Computed values

Mg at the Σ5 symmetric tilt grain boundary on the (310) plane with [001] tilt axis in fcc Cu, one solute atom per 0.81 nm² | DFT (r2SCAN) (remark: this method missed its lab check) | segregation energy from a substitutional site in bulk Cu (negative if bound) (most stable site): -0.93 eV
interfacial In in the Cu(111)/Ta-TaN(0001) coincidence interface (Ta-terminated TaN, WC structure type), one solute atom per 0.66 nm², matched at 4:3 surface cells, rotated by 30°, TaN strained by -0.6% and -0.6% | DFT-PBEsol (remark: not checked against measurements; an idealized interface, with no sites tried inside the TaN) | segregation energy from a substitutional site in bulk Cu (negative if bound) (most stable site): -0.08 eV